According to LDA, a single quintuple layer of In₂SSe₂ in the α-In₂Se₃ type with S-In-Se-In-Se atomic sheets from the bottom (polar structure (tetrahedral metal below), homogeneous polarization reversal with the lattice held fixed) (remark: not checked against measurements) has a polarization switching barrier starting from the polar form of 33.14 meV per 5-atom cell and a back-switching barrier from the reversed form of 26.61 meV per 5-atom cell.